r2SCAN run on intermetallic Y₄Ag₂AuAl (R3̄m) finished: per-atom electron population of the occupied Al(3p) states = 2.6, aluminum 3p band centre (filled states only, Fermi level at zero) = -1.83 eV
r2SCAN run on intermetallic LaRh₂Al₉ (P6/mmm) finished: per-atom electron population of the occupied Al(3p) states = 2.1, aluminum 3p band centre (filled states only, Fermi level at zero) = -4.03 eV
r2SCAN run on scandium rhodium palladium boride (ScRh₂PdB) (P4/mmm) finished: per-atom electron population of the occupied Sc(3d) states = 1.6, scandium 3d band centre (filled states only, Fermi level at zero) = -2.86 eV, per-atom electron population of the occupied Rh(4d) states = 8.4, rhodium 4d band centre (filled states only, Fermi level at zero) = -2.88 eV, per-atom electron population of the occupied Pd(4d) states = 9.2, palladium 4d band centre (filled states only, Fermi level at zero) = -4.03 eV
r2SCAN run on zirconium niobium telluride (Zr₄NbTe₄) (I4/m) finished: per-atom electron population of the occupied Zr(4d) states = 3.3, zirconium 4d band centre (filled states only, Fermi level at zero) = -2.19 eV, per-atom electron population of the occupied Nb(4d) states = 4.4, niobium 4d band centre (filled states only, Fermi level at zero) = -1.66 eV, per-atom electron population of the occupied Te(5s) states = 1.7, tellurium 5s band centre (filled states only, Fermi level at zero) = -12.33 eV
r²SCAN+U+rVV10 run on sodium silver copper bromide (NaAgCuBr₅) (C2/c) finished: per-atom electron population of the occupied Ag(4d) states = 9.6, occupied Ag 4d band centre relative to the VBM = -3.51 eV, per-atom electron population of the occupied Cu(3d) states = 9.5, occupied Cu 3d band centre relative to the VBM = -3.30 eV, per-atom electron population of the occupied Br(4p) states = 5.5, occupied Br 4p band centre relative to the VBM = -2.04 eV
r2SCAN run on intermetallic YMg₃ (Pm3̄m) finished: per-atom electron population of the occupied Y(4d) states = 2.9, yttrium 4d band centre (filled states only, Fermi level at zero) = -0.96 eV
r2SCAN run on cubic perovskite AgMgF₃ finished: per-atom electron population of the occupied Ag(4d) states = 10, occupied Ag 4d band centre relative to the VBM = -0.40 eV, per-atom electron population of the occupied F(2p) states = 5.8, occupied F 2p band centre relative to the VBM = -3.09 eV
r²SCAN+U run on bismuth manganese oxide (Bi₃MnO₆) (Cmc2₁) finished: per-atom electron population of the occupied O(2p) states = 5.0, occupied O 2p band centre relative to the VBM = -3.07 eV
r2SCAN run on TlEuW2O8 (C2/c) finished: per-atom electron population of the occupied Eu(4f) states = 6.1, occupied Eu 4f band centre relative to the VBM = -1.05 eV, per-atom electron population of the occupied W(5d) states = 3.1, occupied W 5d band centre relative to the VBM = -4.07 eV, per-atom electron population of the occupied O(2p) states = 4.8, occupied O 2p band centre relative to the VBM = -2.35 eV
r2SCAN run on intermetallic CaZrPt (P4/nmm) finished: per-atom electron population of the occupied Zr(4d) states = 3.2, zirconium 4d band centre (filled states only, Fermi level at zero) = -2.29 eV, per-atom electron population of the occupied Pt(5d) states = 9.0, platinum 5d band centre (filled states only, Fermi level at zero) = -3.90 eV
r²SCAN+rVV10 run on potassium europium chloride (KEu₂Cl₆) (P3̄1m) finished: per-atom electron population of the occupied K(3p) states = 6.0, potassium 3p band centre (filled states only, Fermi level at zero) = -12.90 eV, per-atom electron population of the occupied Eu(5d) states = 1.4, per-atom electron population of the occupied Eu(4f) states = 6.5, europium 4f band centre (filled states only, Fermi level at zero) = -0.71 eV, per-atom electron population of the occupied Cl(3p) states = 5.5
r2SCAN run on intermetallic Ca₇Ni₄Sn₁₃ (P4/m) finished: per-atom electron population of the occupied Ni(3d) states = 9.0, nickel 3d band centre (filled states only, Fermi level at zero) = -1.95 eV, per-atom electron population of the occupied Sn(5s) states = 1.6, tin 5s band centre (filled states only, Fermi level at zero) = -7.34 eV, per-atom electron population of the occupied Sn(5p) states = 3.1, tin 5p band centre (filled states only, Fermi level at zero) = -2.60 eV
r2SCAN run on intermetallic Y₂Cu₂Sn (Immm) finished: per-atom electron population of the occupied Y(4d) states = 2.1, yttrium 4d band centre (filled states only, Fermi level at zero) = -2.06 eV, per-atom electron population of the occupied Cu(3d) states = 9.7, copper 3d band centre (filled states only, Fermi level at zero) = -3.41 eV, per-atom electron population of the occupied Sn(5s) states = 1.4, tin 5s band centre (filled states only, Fermi level at zero) = -7.94 eV
r2SCAN run on yttrium zinc germanide (Y₄ZnGe₃) (Pmm2) finished: per-atom electron population of the occupied Y(4d) states = 2.1, yttrium 4d band centre (filled states only, Fermi level at zero) = -1.89 eV, per-atom electron population of the occupied Zn(3d) states = 9.9, zinc 3d band centre (filled states only, Fermi level at zero) = -7.22 eV, per-atom electron population of the occupied Ge(4s) states = 1.4, germanium 4s band centre (filled states only, Fermi level at zero) = -8.70 eV
r2SCAN run on intermetallic VFeCoSn (F4̄3m) finished: per-atom electron population of the occupied Sn(5s) states = 1.3, tin 5s band centre (filled states only, Fermi level at zero) = -9.02 eV, per-atom electron population of the occupied Sn(5p) states = 3.3, tin 5p band centre (filled states only, Fermi level at zero) = -4.23 eV
r2SCAN run on intermetallic Zr₃Fe₂Co (P4/mmm) finished: per-atom electron population of the occupied Zr(4d) states = 3.2, zirconium 4d band centre (filled states only, Fermi level at zero) = -2.15 eV, per-atom electron population of the occupied Fe(3d) states = 6.9, iron 3d band centre (filled states only, Fermi level at zero) = -1.62 eV, per-atom electron population of the occupied Co(3d) states = 7.8, cobalt 3d band centre (filled states only, Fermi level at zero) = -2.24 eV
r2SCAN run on LaMgGa (Pnma) finished: per-atom electron population of the occupied La(5d) states = 2.3, lanthanum 5d band centre (filled states only, Fermi level at zero) = -1.76 eV, per-atom electron population of the occupied La(4f) states = 0.1, lanthanum 4f band centre (filled states only, Fermi level at zero) = -1.11 eV, per-atom electron population of the occupied Ga(4s) states = 1.3, gallium 4s band centre (filled states only, Fermi level at zero) = -6.15 eV
r²SCAN+U run on Ac2MnIrO8 (P-1) finished: per-atom electron population of the occupied Mn(3d) states = 4.8, occupied Mn 3d band centre relative to the VBM = -4.15 eV, per-atom electron population of the occupied Ac(6d) states = 1.0, occupied Ac 6d band centre relative to the VBM = -3.28 eV, per-atom electron population of the occupied Ac(5f) states = 0.4, occupied Ac 5f band centre relative to the VBM = -2.72 eV
r2SCAN run on burpalite (Na₂CaZrSi₂O₇F₂) finished: per-atom electron population of the occupied F(2p) states = 5.7, occupied F 2p band centre relative to the VBM = -2.37 eV
r²SCAN+rVV10 run on BaAl2(CO3)2(OH)4·3H2O (P-1) finished: per-atom electron population of the occupied Ba(5p) states = 6.0, occupied Ba 5p band centre relative to the VBM = -9.87 eV, per-atom electron population of the occupied Al(3p) states = 0.7, occupied Al 3p band centre relative to the VBM = -4.83 eV, per-atom electron population of the occupied H(1s) states = 0.4, occupied H 1s band centre relative to the VBM = -6.33 eV
r2SCAN run on AgZr2(PO4)3 (R-3c) finished: per-atom electron population of the occupied O(2p) states = 5.0, occupied O 2p band centre relative to the VBM = -3.33 eV
r2SCAN run on intermetallic LiSr₃Cd (Cmcm) finished: per-atom electron population of the occupied Cd(4d) states = 10, cadmium 4d band centre (filled states only, Fermi level at zero) = -8.79 eV
r2SCAN run on Na3AcPu2S6 (C2/m) finished: per-atom electron population of the occupied Ac(6d) states = 1.8, per-atom electron population of the occupied Ac(5f) states = 0.5, occupied Ac 5f band centre relative to the VBM = -3.04 eV, per-atom electron population of the occupied Pu(6d) states = 2.0, per-atom electron population of the occupied Pu(5f) states = 5.3, occupied Pu 5f band centre relative to the VBM = -0.59 eV
r²SCAN+rVV10 run on CuHgInTe3 (Cm) finished: per-atom electron population of the occupied In(5p) states = 1.7, per-atom electron population of the occupied Te(5s) states = 1.8, tellurium 5s band centre (filled states only, Fermi level at zero) = -11.75 eV, per-atom electron population of the occupied Te(5p) states = 4.6, tellurium 5p band centre (filled states only, Fermi level at zero) = -3.16 eV
r2SCAN run on intermetallic Sc₄NiPt₂Ag (R3̄m) finished: per-atom electron population of the occupied Ag(4d) states = 9.7, silver 4d band centre (filled states only, Fermi level at zero) = -5.67 eV
r2SCAN run on intermetallic TaMoCo₆ (P6̄m2) finished: per-atom electron population of the occupied Ta(5d) states = 4.2, tantalum 5d band centre (filled states only, Fermi level at zero) = -3.13 eV, per-atom electron population of the occupied Mo(4d) states = 5.4, molybdenum 4d band centre (filled states only, Fermi level at zero) = -3.15 eV, per-atom electron population of the occupied Co(3d) states = 7.8, cobalt 3d band centre (filled states only, Fermi level at zero) = -2.22 eV
r2SCAN run on Fe2CoZn (P4/mmm) finished: per-atom electron population of the occupied Fe(3d) states = 6.8, iron 3d band centre (filled states only, Fermi level at zero) = -2.80 eV, per-atom electron population of the occupied Co(3d) states = 7.8, cobalt 3d band centre (filled states only, Fermi level at zero) = -2.69 eV, per-atom electron population of the occupied Zn(3d) states = 9.9, zinc 3d band centre (filled states only, Fermi level at zero) = -7.61 eV
r2SCAN run on intermetallic Zn₃GaAl₃ (P6₃/m) finished: per-atom electron population of the occupied Zn(3d) states = 10, zinc 3d band centre (filled states only, Fermi level at zero) = -7.99 eV, per-atom electron population of the occupied Ga(4s) states = 1.2, gallium 4s band centre (filled states only, Fermi level at zero) = -5.93 eV, per-atom electron population of the occupied Ga(4p) states = 2.3, gallium 4p band centre (filled states only, Fermi level at zero) = -4.71 eV
r2SCAN run on KMoO₂F₃ (Imma) finished: per-atom electron population of the occupied F(2p) states = 5.6, occupied F 2p band centre relative to the VBM = -3.00 eV
r2SCAN run on YbRhIn5 (P4/mmm) finished: per-atom electron population of the occupied Yb(5d) states = 2.3, ytterbium 5d band centre (filled states only, Fermi level at zero) = -3.08 eV, per-atom electron population of the occupied Yb(4f) states = 13.7, ytterbium 4f band centre (filled states only, Fermi level at zero) = -0.49 eV, per-atom electron population of the occupied Rh(4d) states = 8.5, rhodium 4d band centre (filled states only, Fermi level at zero) = -2.44 eV
r2SCAN run on thulium titanium germanide (TmTiGe) (P4/nmm) finished: per-atom electron population of the occupied Ge(4p) states = 3.3, germanium 4p band centre (filled states only, Fermi level at zero) = -2.55 eV
r2SCAN run on intermetallic TaNbPtAu (P4mm) finished: per-atom electron population of the occupied Ta(5d) states = 3.9, tantalum 5d band centre (filled states only, Fermi level at zero) = -2.94 eV, per-atom electron population of the occupied Nb(4d) states = 4.3, niobium 4d band centre (filled states only, Fermi level at zero) = -2.54 eV, per-atom electron population of the occupied Pt(5d) states = 8.9, platinum 5d band centre (filled states only, Fermi level at zero) = -4.02 eV